Crystal & Space group & System & Functional & Remark & Result & experiment \\
\hline
ScMgSe$_{2}$I & I$\bar{4}$m2, #119 & point defect Mn$_\text{Sc}$, site fraction 1/5 & DFT-r2SCAN & - & lattice constant a 4.294 Å; c-axis lattice parameter 15.88 Å; mean dopant–neighbour distance over the 4 closest atoms 2.490 Å; atomic volume change ΔΩ/Ω$_{0}$ -1.304 % & - \\
fcc elemental lithium & - & - & DFT-r2SCAN & - & electronic DOS in a window of about ±0.4 eV centered on the Fermi energy 0.476 states/eV per atom; VRH shear modulus G 5.41 GPa; Hill Young's modulus E$_{H}$ 14.29 GPa; C$_{11}$ 15.62 GPa; C$_{12}$ 11.93 GPa; C$_{44}$ 10.70 GPa & Li (Im-3m): Young's modulus 11.47 GPa; Li (bcc, Im-3m): shear modulus 4.24 GPa (298 K) \\
SnPb$_{4}$Te$_{4}$S & C2/m, #12 & - & DFT-PBEsol & doubtful: the gap is so narrow that the bands may be inverted & direction-averaged hole mass m$_{h}$ (harmonic mean) 0.094 m₀ & - \\
MoW$_{2}$Nb$_{2}$ (100) & C2/m, #12 & 6.5 Å slab & DFT-PBE & - & electronic DOS in a window of about ±0.2 eV centered on the Fermi energy 0.994 states/eV per atom & - \\
Nb$_{2}$TaZrHfN$_{5}$ & Imm2, #44 & - & DFT-PBE & - & enthalpy of formation -1.29 eV/atom & - \\
RhThSi$_{3}$ & I4mm, #107 & point defect Si$_\text{Rh}$ (q = 0), 25-atom host supercell, chemical potentials taken from the elemental phases & MACE-MPA-0 (machine-learned potential) & - & formation enthalpy 3.53 eV & - \\
ZrP$_{2}$S$_{6}$ & P4$_{2}$/m, #84 & - & DFT-r2SCAN & - & mean high-frequency relative permittivity 5.653; n$_{avg}$ (long-wavelength limit, mean over directions) 2.378 & - \\
TaW$_{7}$ & P$\bar{4}$m2, #115 & - & DFT-PBE & - & cell volume per atom 16.6 Å3/atom & - \\
tetragonal lanthanum oxide chloride (100) & P4/nmm, #129 & 8.1 Å slab & DFT-PBEsol & - & surface energy γ 0.71 J m⁻² & - \\
PdPtSe$_{2}$S$_{2}$ (001) & P2$_{1}$/c, #14 & 11.3 Å slab & DFT (LDA) & - & surface energy γ 0.75 J m⁻² & - \\
NaYS$_{2}$ (sodium yttrium sulfide) & R$\bar{3}$m, #166 & (11$\bar{2}$0) surface plane, 6.0 Å slab & PET-OMat-S (machine-learned potential) & - & surface energy γ 0.89 J m⁻² & - \\
Sn$_{3}$HfO$_{8}$ & Pmmm, #47 & point defect F$_\text{O}$ (site 3 of 4), site fraction 1/16 & DFT-PBE & - & calculated largest spacing between adjacent energy levels near the Fermi level 0.887 eV; calculated energy gap between occupied and unoccupied states 0.000 eV & - \\